trigonal Fe2Pt in P-3m1, at a pressure of 10 GPa by PBEsol+SOC -> electronic DOS in a window of about ±0.2 eV centered on the Fermi energy 1.186 states/eV per atom, max. atomic spin moment ms 2.728 μB, max. abs. orbital moment on a single atom 0.096 μB